Computed values

DD-PBE0 on HSE06 geometries predicts that the vacancy–hafnium complex (V_{Ga}–Hf_{Ga}) in beta-gallium oxide (C2/m, no. 12) (charge -1, spin 1/2, on the Ga site with 4 O at a mean 1.84 Å and the Ga site with 4 O at a mean 1.84 Å, about Cs symmetry, nucleus: Ga with 6 O at 1.93 to 2.11 Å, 1.99 Å from the atom with the most spin, mean of 2 alike) (remark: this charge is never the stable one) has a CQ(⁶⁹Ga) of 10.8 MHz and a net unpaired spin inside the atomic Voronoi polyhedron of -0.007 electrons.